Computed values

1. Ni2Zn2SbAs (P4mm), neutral vacancy on the Sb sublattice, cell size N_atoms = 24: DFT-PBEsol density of states within about 0.4 eV of the Fermi level 0.473 states/eV per atom
2. MoHfS4 (P-6m2), Bi replacing S (next to 3 Mo), 2.78% Bi doping: DFT-PBEsol density of states within about 0.4 eV of the Fermi level 0.259 states/eV per atom
3. LuGa3 (Pm-3m), neutral native Ga interstitial, cell size N_atoms = 32: PBEsol+D3(BJ) (remark: doubtful) density of states within about 0.4 eV of the Fermi level 0.323 states/eV per atom
4. SnCd2Se2Te (P3m1), P replacing Se (next to 3 Cd and 3 Sn), 1-in-8 replacement: DFT-PBE density of states within about 0.4 eV of the Fermi level 0.192 states/eV per atom
5. Si2CGe (P-4m2), neutral Si-on-C antisite, 32-atom cell: SCAN density of states within about 0.4 eV of the Fermi level 0.133 states/eV per atom
6. Se (Pm-3m): PBE+D3 density of states within about 0.4 eV of the Fermi level 0.523 states/eV per atom
7. VZrTiN3 (P3m1), P replacing N (next to 3 Ti and 3 V), 1-in-12 replacement: RPBE density of states within about 0.4 eV of the Fermi level 0.467 states/eV per atom
8. CuAl2-type Zr2Ni, Ta replacing Zr, 1-in-16 replacement: DFT (LDA) density of states within about 0.4 eV of the Fermi level 1.153 states/eV per atom
9. Ti2HfCN2 (P3m1): DFT (r2SCAN) density of states within about 0.4 eV of the Fermi level 0.338 states/eV per atom
10. SrZrPd4Ga4 (Cmm2), Ag substituting for Pd (site 2 of 3), 1 in 12: DFT-PBE density of states within about 0.4 eV of the Fermi level 0.585 states/eV per atom
11. ordered Al0.5In0.5 (R-3m), Si replacing In, 1-in-16 replacement: PW91 (remark: doubtful: the k-mesh, or the interpolation on it, may be too coarse) density of states within about 0.4 eV of the Fermi level 0.332 states/eV per atom
12. Pd4SiGe3 (P21/m): DFT (r2SCAN) density of states within about 0.4 eV of the Fermi level 0.267 states/eV per atom
13. ordered Si0.5Ge0.25Sn0.25 (Pmma): DFT-PBE density of states within about 0.4 eV of the Fermi level 0.121 states/eV per atom
14. Hf4Al2CN (P-3m1): DFT-PBE density of states within about 0.4 eV of the Fermi level 0.340 states/eV per atom
15. ordered Sn0.2Ge0.4Si0.4 (R3m), Ga replacing Ge (next to 4 Ge), 25% Ga doping: DFT (r2SCAN) density of states within about 0.4 eV of the Fermi level 0.189 states/eV per atom
16. Cu2Sb (P4/nmm), neutral vacancy on the Cu sublattice (12-fold site), cell size N_atoms = 24: WC density of states within about 0.4 eV of the Fermi level 0.326 states/eV per atom
17. Hf2ZrTi2N5 (R3m): DFT-PBE density of states within about 0.4 eV of the Fermi level 0.329 states/eV per atom
18. ordered Sn0.25Ge0.75 (Pmn21), B replacing Ge (next to 4 Ge), 16.7% B doping: DFT (r2SCAN) density of states within about 0.4 eV of the Fermi level 0.202 states/eV per atom
19. Ag5CuSn2 (Pm), Pb replacing Sn (site 1 of 2), 25% Pb doping: optB86b-vdW density of states within about 0.4 eV of the Fermi level 0.265 states/eV per atom
20. ZrWGa6 (C2/m), Ge replacing Ga (next to 8 Ga, 3 W and 1 Zr), 16.7% Ge doping: DFT (LDA) density of states within about 0.4 eV of the Fermi level 0.449 states/eV per atom
21. C15 HfV2 (Fd-3m): r2SCAN+rVV10 (remark: doubtful) density of states within about 0.4 eV of the Fermi level 1.819 states/eV per atom
22. ZrPtSi2 (Pmc21), neutral Si vacancy (next to 2 Pt, 4 Si and 4 Zr), 32-atom cell: DFT-PBE density of states within about 0.4 eV of the Fermi level 0.512 states/eV per atom
23. ThWB4 (Cmmm): r2SCAN+rVV10 density of states within about 0.4 eV of the Fermi level 0.301 states/eV per atom
24. δ-WN (P-6m2), neutral interstitial C, cell size N_atoms = 36: DFT-PBE density of states within about 0.4 eV of the Fermi level 0.472 states/eV per atom